DFT results

The (010) surface of Tc3Co (Pmmn) was studied in RPBE, where its RPBE adsorption energy of N equals -1.13 eV.

Zn3N2 (R-3m) was studied in DFT (r2SCAN), where its volume per atom equals 13 A^3/atom.

A (10-10)-oriented surface of Mg1 Ru1 S2 (#164) was studied in DFT (r2SCAN), where its surface formation energy equals 1.0 J/m².

CsGaS<sub>2</sub>-mC64 was studied in DFT (r2SCAN), where its E<sub>form</sub> equals -1.3 eV atom⁻¹.

Within hybrid DFT (HSE06), RbLiMg2Al2V4Si16O48 (P-1) is found to have a theoretical E<sub>gap</sub> of 4.7 eV.

The (001) surface of TaSiAs (P4/nmm) (slab: large) was studied in DFT (r2SCAN), where its DFT-r2SCAN adsorption energy of atomic hydrogen equals -0.09 eV, its DFT-r2SCAN adsorption energy of atomic sulfur equals 0.20 eV and its r2SCAN-calculated ΔΔE_ads(H − S) equals -0.30 eV.

antiperovskite Ba3SnO (Pm-3m) was studied in r2SCAN+rVV10, where its weighted surface energy γ̄ (Wulff shape) equals 0.67 J/m², its equilibrium crystal shape (ECS) flatness equals 1, its elongation ratio of the Wulff shape equals 1, its sphericity of the Wulff shape equals 0.95 and its 5 nm particle formation energy equals -1.504 eV atom⁻¹.

Within r2SCAN+rVV10, SnSb<sub>2</sub>Te (#160) is found to have a volume per atom of 32 A^3/atom.